Q: What does B2GP-PLYP-D3(BJ)//ωB97X-D3(BJ) give for the gas-phase dissociative ionization e⁻ + Et2S2 → CH3CH2SSCH2CH2 + H⁺ + 2 e⁻ (parent molecule: diethyl disulfide) (remark: not checked against measurements)?
A: The E_th (thermochemical, 0 K) is 17.75 eV.

Task: estimate the optB88-vdW//rev-vdW-DF2 result for H/δ-Ni2Si(100), Ni-terminated, axes b < a < c (periodic surface cell of 1.05 square nanometres) (remark: not checked against measurements).
Answer: ΔE_f per adsorbate at 1.0 nm^-2 vs. H2(g), mean -0.22 eV, ΔE_f per adsorbate at 3.8 nm^-2 vs. H2(g), mean -0.25 eV, ΔE_f per adsorbate at 7.6 nm^-2 vs. H2(g), mean -0.20 eV, ΔE_f per adsorbate at 11.5 nm^-2 vs. H2(g), mean -0.17 eV and ΔE_f per adsorbate at 13.4 nm^-2 vs. H2(g), mean -0.13 eV

Task: estimate the r2SCAN+rVV10 result for the ligand transfer O* + CF4 → O-CF3* + F*, which hands F to a top Hf atom (originally bonded to 6 O) on pristine monoclinic HfO2(-111) (in-plane supercell area: 1.31 nm2).
Answer: bond length of the newly formed F–Hf bond in the product state 1.92 Å and bond length of the newly formed C–O bond in the product state 1.32 Å

Task: estimate the RPBE//rev-vdW-DF2 result for the reaction SiCl3N(CH3)2* → SiCl2N(CH3)2* + Cl* on Ni/Si-terminated NiSi(111) (remark: the saddle is mainly another motion than the bond's breaking; the reactant is unbound in this method, so this means little).
Answer: forward activation barrier from the adsorbed reactant 0.46 eV

Q: What does transition-state theory on optB88-vdW//r2SCAN+rVV10 give for the reaction Hf(NMe2)4 → C8H23HfN4* + H* (by C-H scission; Hf(NMe2)4 = tetrakis(dimethylamido)hafnium) at a full inhibitor layer of butylphosphonic acid (bound by BuPO3H2 → PC4H10O3* + ½ H2; 5.4 per nm²) on bare (110) face of tungsten (1.48 nm² supercell, gas pressure 10 Pa) (remark: not checked against measurements; a structure isn't fully relaxed; from a constrained structure, not a true saddle; the final products' energy is unknown; with estimated vibrations)?
A: The log10 of the net rate per site in s⁻¹ at 150 °C, ignoring competing reactions is -101.0, the log10 of the net rate per site in s⁻¹ at 250 °C, ignoring competing reactions is -83.0 and the log10 of the net rate per site in s⁻¹ at 350 °C, ignoring competing reactions is -70.7.

Q: What does rev-vdW-DF2//r2SCAN+rVV10 give for MoO2Cl2 adsorbed on a full inhibitor layer of butylamine (bound by BuNH2 → C4H11N*; 1.7 per nm²) on amorphous Si3N4, surface groups: 4.3 NH2/nm² + 4.3 NH/nm² (1.16 nm² periodic slab model) (remark: not checked against measurements; one patch of a glass that a learned potential made; the slab has a lower form)?
A: The adsorption energy for molecular (undissociated) adsorption, negative if favorable is -1.63 eV.

Task: estimate the DFT (LDA) result for layered hexagonal (held flat) AlN with Mg on 25% of the cation sites and Zr on 25% of the cation sites (stress-free, one quasi-random Al24Mg12Zr12N48 cell) (remark: the same calculation in HSE06 missed its lab check).
Answer: calculated energy band gap (counting any defect levels) 0.96 eV

Q: What does rev-vdW-DF2//r2SCAN+rVV10 give for MeOH adsorbed on fluorinated bixbyite Y2O3(111), with 3.1 bridging F per nm² (not dissociated, surface concentration 0.52E14 cm-2) (remark: not checked against measurements)?
A: The energy of adsorption, negative when adsorption is favorable is -1.10 eV.